DFT results

crystal, case, functional, remark, harmonic wavenumber [cm-1], harmonic wavenumber with D in place of H [cm-1]
a-SiO2 with 4.1 surface OH sites per nm², "band of the Si-O stretch of OH bonded to Si (mixed with the motion of the slab's own bonds; one mode per cell) at the reacting site after the step O-H* + (O)2Hf(C5H5)(NMe2)* → (O)3Hf(C5H5)* + HNMe2 (earlier: HfCp(NMe2)3 binds at O-H and loses NMe2 as HNMe2, then the grafted group loses NMe2 as HNMe2 to another O-H), supercell cross-section 1.5 nm²", r²SCAN+rVV10, "such values missed their lab check in r2SCAN+rVV10; one small patch, and a learned potential made the glass; the product may have lower forms", 980, 952